Calculated properties

With DFT (r2SCAN), we obtain for K3Ta3O6(BO3)2 (P-62m) (remark: signs depend on the cell's orientation) a r11 (ionic) of -0.62 pm/V.

Calculations on SmBi2O4I (P4/mmm) (at T = 300 K) with DFT (r2SCAN) yield a cubic-to-harmonic force ratio in percent at classical thermal displacements of 16, a Γ_4ph as a percentage of Γ_total for heat-carrying phonons of 15 and a coherence contribution to lattice thermal conductivity in percent of 3.

With DFT (r2SCAN), we obtain for LaTiSbO6 (P312) a 1D u_rms(La) at 298 K of 0.087 Å, a 1D u_rms(Ti) at 298 K of 0.076 Å, a 1D u_rms(Sb) at 298 K of 0.067 Å and a 1D u_rms(O) at 298 K of 0.089 Å.

Calculations on MgZrPd2Bi2 (I-42d) with DFT (r2SCAN) yield a mean phonon frequency of 133 cm-1, a TD derived from the average phonon frequency of 255 K, a width of the widest forbidden frequency range between phonon bands of 17 cm-1, a ZPE of 24.8 meV per atom and a specific heat cv at 298 K of 0.193 J g⁻¹ K⁻¹.